Computed values

Bi2O2Se (C2/c), (001)-oriented surface, 11.5 Å thin film by r²SCAN+D4 -> IP 6.30 eV; vs experimental value: Bi2O2Se (I4/mmm): ionisation energy 5.1 eV (n-type, valence band level)
BeCd2O3 (Cmc21), (110) surface, 10.0 Å film by SG4 -> IP 5.24 eV
BaSr3S4 (P4/mmm), (110) surface, 15.2 Å film by GGA-PBEsol -> E_vac − E_CBM 2.24 eV
CoPdGe2Si2 (R3m), (11-20) surface, 7.9 Å film by HSEsol -> calculated band gap 0.00 eV
Pb2SSe2Sn (Imm2) by GGA-PBEsol -> volume 26.8 Å³/atom
Cs2H2Pd (I4/mmm), Ba_Cs, 1 out of 10 by SCAN+rVV10 (remark: doubtful: it includes the strain energy of another functional's geometry) -> substitutional energy -0.39 eV
beta-Al2O4Sr (P63), N_O (site 2 of 4), 1 out of 24 by vdW-DF-cx -> total spin moment per cell 1 μ_B, largest on-site spin moment 0.839 μ_B
AgIIn2Te3 (Cm), (010)-oriented surface, 11.1 Å thin film by AM05 -> E_vac − E_CBM 4.08 eV
HoCd2 (P6/mmm), (11-20) surface, 4.9 Å film by GGA-PBEsol -> vacuum work function 3.60 eV
Al2CoNi3 (P4mm), Zn_Al (next to 4 Co and 4 Ni), 1 out of 8 by GGA-PBEsol -> substitutional energy 1.04 eV
GdPt2Si2 (P4/nmm), (100)-oriented surface, 4.2 Å thin film by HSE -> calculated band gap 0.00 eV
Ru3Ti4W (P4/mmm), (110)-oriented surface, 8.6 Å thin film by r²SCAN+rVV10 -> calculated band gap 0.00 eV